InNZr2 MAX phase, ε_biax = +1.6% in the (0001) plane by HISS → electronic DOS in a window of about ±0.2 eV centered on the Fermi energy 0.350 states/eV per atom, mean biaxial stress (tension positive) 4.637 GPa
La2PtSb2 in P63/mmc by r2SCAN (remark: doubtful: the average over energy may be far from the value at the Fermi level itself, and can even change the other way) → electronic DOS in a window of about ±0.2 eV centered on the Fermi energy 0.139 states/eV per atom